Calculated properties

Compound; Case; Functional; Remark; Result
Al(CH3CH(CH2)CH3)(CH2CHCH2) adsorbed on Al-terminated NiAl(100); -; optB88-vdW//rev-vdW-DF2; the same calculation in rev-vdW-DF2 missed its lab check; formation energy (against Al(s), CH4(g) and H2(g)) 3.10 eV
Ga_Si near the Si3N4/Al0.25Ga0.75N polar-face interfaces; 1.9 Å into the amorphous Si3N4 from interface 1, the metal face, (0001), of Al0.25Ga0.75N against Si3N4, at a site bonded to 4 N, Fermi level at the VBM of Al0.25Ga0.75N, against α-Ga and Si; HISS; "one site in one model; includes a wider rearrangement of the stack; the defect moves or rebonds away from this site; a hybrid's energy for a metal is a doubtful reference; not checked against measurements"; formation energy (charge +1) 1.42 eV